{"compound": "CuGa2Ti", "space_group": "C2/m, monoclinic", "method": "r²SCAN", "volume [Å³ per atom]": 14.3}
{"compound": "BiCdCl6Tl", "space_group": "P312, trigonal", "method": "PBEsol", "remark": "doubtful", "electron effective mass [electron masses]": 1.05}
{"compound": "Co3Pt2Rh", "space_group": "P2/m, monoclinic", "method": "r²SCAN", "density of states within about 0.2 eV of the Fermi level [states/eV per atom]": 0.761, "spin polarisation near the Fermi level [%]": -60.28, "largest spin moment on one atom [μB]": 2.251}
{"compound": "MgCd3Te3S", "space_group": "Cm", "method": "HSE06", "theoretical smallest direct gap [eV]": 1.888}
{"compound": "CdZnS2", "space_group": "P3m1", "system": "+1% biaxial strain in the (0001) plane", "method": "PBEsol on HSE06 bands + SOC", "electron mobility at 300 K (mean over directions) [cm²/(V s)]": 355.5, "electron mobility at 300 K (in the strained plane, on average) [cm²/(V s)]": 343.6, "electron mobility at 300 K (normal to the strained plane) [cm²/(V s)]": 379.4, "hole mobility at 300 K (mean over directions) [cm²/(V s)]": 23.86, "hole mobility at 300 K (in the strained plane, on average) [cm²/(V s)]": 26.64, "hole mobility at 300 K (normal to the strained plane) [cm²/(V s)]": 18.30}
{"compound": "V4AuC2S", "space_group": "P-6m2", "method": "LDA", "theoretical band gap [eV]": 0.00}
{"compound": "Ca2Se3", "space_group": "I41md", "method": "HISS+SOC", "theoretical band gap [eV]": 1.27}
{"compound": "Mg2PbSiBi4", "space_group": "I-4", "method": "HSE06", "density of states within about 0.2 eV of the Fermi level [states/eV per atom]": 0.024}
{"compound": "MoN2Zn", "space_group": "P63/mmc, hexagonal", "method": "PBEsol", "shear modulus (Hill average) [GPa]": 114.2, "Young's modulus (Hill average) [GPa]": 301.1, "elastic constant C11 [GPa]": 530.4, "elastic constant C12 [GPa]": 201.2, "elastic constant C13 [GPa]": 137.4}
{"compound": "AsGaMo", "space_group": "P4/nmm, tetragonal", "method": "mBEEF", "density of states within about 0.2 eV of the Fermi level [states/eV per atom]": 0.100}
{"compound": "Mg2SSe2Zn", "space_group": "Cmc21, orthorhombic", "method": "WC", "theoretical band gap [eV]": 2.31}
{"compound": "Ba4Cu", "space_group": "Pm-3m, cubic", "method": "LDA", "density of states within about 0.2 eV of the Fermi level [states/eV per atom]": 1.116}